Calculated properties

Hf$_3$ZrO$_8$ [P$\bar{4}$m2], +1.6% biaxial strain in the (100) plane, other dimensions held
functional: AM05
orientationally averaged effective hole mass (harmonic average): 1.191 mₑ